First-principles data

Calculations on Ag on Zr's site in monoclinic ZrO2 (space group P21/c) (in its lowest form at each charge) with HSE06 hybrid DFT (remark: the supercell may bias an open shell's anisotropy; not checked against measurements) yield a lowest principal value of the elastic dipole (positive if it expands the crystal) (charge -2, Fermi level at the valence band top) of 1.4 eV, a middle principal value of the elastic dipole (positive if it expands the crystal) (charge -2, Fermi level at the valence band top) of 10.2 eV and a highest principal value of the elastic dipole (positive if it expands the crystal) (charge -2, Fermi level at the valence band top) of 15.7 eV. With r2SCAN meta-GGA, we obtain for a B substitutional on Ge next to a vacant Si site (B_Ge–Va_Si) in zinc-blende Si0.5Ge0.5 (space group No. 216) (atomically ordered alloy, global-minimum geometry for each charge state q) (remark: the spin is unsure; not checked against measurements) a lowest principal value of the elastic dipole (positive if it expands the crystal) (charge -1, Fermi level at the valence band top) of -14.5 eV, a middle principal value of the elastic dipole (positive if it expands the crystal) (charge -1, Fermi level at the valence band top) of -14.5 eV and a highest principal value of the elastic dipole (positive if it expands the crystal) (charge -1, Fermi level at the valence band top) of -7.6 eV. Calculations on a Ge substitutional on Si (Ge_Si) in alpha-moly disilicide (space group No. 139) with DFT (PBEsol) (remark: not checked against measurements) yield a lowest principal value of the elastic dipole (positive if it expands the crystal) of 2.9 eV, a middle principal value of the elastic dipole (positive if it expands the crystal) of 2.9 eV and a highest principal value of the elastic dipole (positive if it expands the crystal) of 3.7 eV. With r2SCAN meta-GGA, we obtain for F at an interstitial site next to F at an interstitial site (F_i–F_i) in InGaZnO4 (indium gallium zinc oxide) (space group No. 10) (ordered cation sublattice, most stable configuration taken separately for each charge state) (remark: not checked against measurements) a lowest principal value of the elastic dipole (positive if it expands the crystal) (charge 0) of 14.2 eV, a middle principal value of the elastic dipole (positive if it expands the crystal) (charge 0) of 19.9 eV and a highest principal value of the elastic dipole (positive if it expands the crystal) (charge 0) of 28.0 eV. Calculations on Ge at an interstitial site (Ge_i) in 4H-carborundum (space group No. 186) (in the lowest-lying minimum on its diffusion path) with r2SCAN meta-GGA (remark: a rival form or path lies close; not checked against measurements) yield a lowest principal value of the elastic dipole (positive if it expands the crystal) (charge 0) of 17.6 eV, a middle principal value of the elastic dipole (positive if it expands the crystal) (charge 0) of 33.2 eV and a highest principal value of the elastic dipole (positive if it expands the crystal) (charge 0) of 57.6 eV. Calculations on interstitial Ar in β-Si3N4 (space group P63/m) (in the lowest form on its migration path) with HSE06 hybrid DFT (remark: not checked against measurements) yield a lowest principal value of the elastic dipole (positive if it expands the crystal) (charge 0) of -0.6 eV, a middle principal value of the elastic dipole (positive if it expands the crystal) (charge 0) of 12.1 eV and a highest principal value of the elastic dipole (positive if it expands the crystal) (charge 0) of 12.1 eV. Calculations on an O substitutional on N next to a vacant N site (O_N–Va_N) in w-aluminium nitride (ground-state structure at each charge state q) with r2SCAN meta-GGA (remark: the pair may not be bound; not checked against measurements) yield a lowest principal value of the elastic dipole (positive if it expands the crystal) (charge +2, Fermi level at the valence band top) of -7.4 eV, a middle principal value of the elastic dipole (positive if it expands the crystal) (charge +2, Fermi level at the valence band top) of -6.0 eV and a highest principal value of the elastic dipole (positive if it expands the crystal) (charge +2, Fermi level at the valence band top) of 9.8 eV. With r2SCAN meta-GGA, we obtain for As on Ge's site next to P on Ge's site in diamond-cubic Ge (space group Fd-3m) (in its lowest form at each charge) (remark: the pair may not be bound) a lowest principal value of the elastic dipole (positive if it expands the crystal) (charge +1, Fermi level at the valence band top) of -1.9 eV, a middle principal value of the elastic dipole (positive if it expands the crystal) (charge +1, Fermi level at the valence band top) of -1.9 eV and a highest principal value of the elastic dipole (positive if it expands the crystal) (charge +1, Fermi level at the valence band top) of 7.4 eV. Calculations on He at an interstitial site (He_i) in MnP-type nickel monosilicide (space group No. 62) (in the lowest-lying minimum on its diffusion path) with r2SCAN meta-GGA (remark: not checked against measurements) yield a lowest principal value of the elastic dipole (positive if it expands the crystal) of 6.7 eV, a middle principal value of the elastic dipole (positive if it expands the crystal) of 8.7 eV and a highest principal value of the elastic dipole (positive if it expands the crystal) of 8.8 eV. Calculations on a vacancy of Ga in CuAu-I ordered InGaAs2 (space group P-4m2) (an ordered alloy, in its lowest form at each charge) with HSE06 hybrid DFT (remark: not checked against measurements) yield a lowest principal value of the elastic dipole (positive if it expands the crystal) (charge -2, Fermi level at the valence band top) of -7.7 eV, a middle principal value of the elastic dipole (positive if it expands the crystal) (charge -2, Fermi level at the valence band top) of -4.7 eV and a highest principal value of the elastic dipole (positive if it expands the crystal) (charge -2, Fermi level at the valence band top) of -1.8 eV. With HSE06 hybrid DFT, we obtain for a vacant Be site (Va_Be) in wurtzite beryllia (space group No. 186) (ground-state structure at each charge state q) (remark: not checked against measurements) a lowest principal value of the elastic dipole (positive if it expands the crystal) (charge -2, Fermi level at the valence band top) of -1.2 eV, a middle principal value of the elastic dipole (positive if it expands the crystal) (charge -2, Fermi level at the valence band top) of 12.3 eV and a highest principal value of the elastic dipole (positive if it expands the crystal) (charge -2, Fermi level at the valence band top) of 12.3 eV. Calculations on Cu on Ga's site in wurtzite GaN (space group P63mc) (in its lowest form at each charge) with DD-r2SCAN (remark: not checked against measurements) yield a lowest principal value of the elastic dipole (positive if it expands the crystal) (charge 0) of -1.4 eV, a middle principal value of the elastic dipole (positive if it expands the crystal) (charge 0) of -1.2 eV and a highest principal value of the elastic dipole (positive if it expands the crystal) (charge 0) of 3.4 eV.